Simulation summary

cubic In<sub>4</sub>Rh<sub>4</sub>Ba<sub>3</sub> in I-43m, no. 217
functional: DFT-r2SCAN
density of electronic states at ε<sub>F</sub>: 0.80 per eV per atom

monoclinic Zn<sub>3</sub>V<sub>2</sub>Nb<sub>4</sub>C<sub>3</sub> in C2/c, no. 15
functional: DFT-r2SCAN
density of electronic states at ε<sub>F</sub>: 0.37 per eV per atom

tetragonal Zn<sub>5</sub>PdIr in P4/mmm, no. 123
functional: DFT-r2SCAN
density of electronic states at ε<sub>F</sub>: 0.31 per eV per atom

Y4C2BiS in P-6m2
functional: DFT-r2SCAN
density of electronic states at ε<sub>F</sub>: 0.16 per eV per atom

monoclinic Ag<sub>2</sub>OsSc<sub>8</sub> in C2/m, no. 12
functional: DFT-r2SCAN
density of electronic states at ε<sub>F</sub>: 0.30 per eV per atom

rhombohedral PdCo<sub>2</sub>Sc<sub>4</sub> in R-3m, no. 166
functional: DFT-r2SCAN
density of electronic states at ε<sub>F</sub>: 0.50 per eV per atom

CaFeB in P4/nmm
functional: r²SCAN+rVV10
density of electronic states at ε<sub>F</sub>: 0.56 per eV per atom

orthorhombic Pt<sub>5</sub>CoSc<sub>6</sub> in Cmmm, no. 65
functional: DFT-r2SCAN
density of electronic states at ε<sub>F</sub>: 0.43 per eV per atom